First-principles data

crystal & case & functional & remark & (0/−) acceptor level below the conduction band [eV] & (0/−) acceptor level above the valence band [eV] \\
\hline
N on O's site in amorphous InGaZnO4 of low density (4.75 g/cm³) & at an O site originally bonded to Ga at 1.84 Å, In at 2.04 Å, In at 2.11 Å & DFT (r2SCAN) & a learned potential made the glass; not checked against measurements, and a related check on crystals missed; a single hole may be bound too weakly; one site in one model & 0.34 & 1.02 \\